DFT results

PET-MAD-S 1.6+D3(BJ) (machine-learned potential) run on La2H4BrCl in #10 finished: modulus of rigidity (Hill average) = 20.53 GPa, isotropic Young's modulus in the Voigt–Reuss–Hill (VRH) scheme = 50.82 GPa, ω_max(Γ) of the simulation cell = 1175 cm^-1, ΔE_mix vs. R-3m LaH2Br and R-3m LaH2Cl = 0.241 meV/atom, ν_VRH = 0.238
PET-OMat-S+D3(BJ) (machine-learned potential) run on 2H-WSe2 in P63/mmc, Ce substituting for W, 1 in 8 finished: substitutional energy = -0.03 eV